[SevenNet-0 (machine-learned potential)] 2H-InAs: softest optical mode frequency at q = 0 (negative if unstable) = 43.99 cm⁻¹